Computed values

According to B3LYP-D4/C-PCM with no outer waters, [MoF₅(OH)]⁻(aq) (octahedral structure, 2S + 1 = 2) has a shortest Mo–F bond length of 1.904 Å, a longest Mo–F bond distance of 1.943 Å and a length of the Mo–O(H) bond of 1.805 Å.
At the B3LYP-D4/C-PCM with no outer waters level, [MoF₃(OH)(H₂O)₂]⁻(aq) (octahedral, spin multiplicity 4) shows a shortest Mo–F bond length of 2.031 Å, a longest Mo–F bond distance of 2.053 Å, a length of the Mo–O(H) bond of 2.051 Å, a r_min(Mo–O_water) of 2.243 Å and a d_max(Mo–OH2) of 2.268 Å.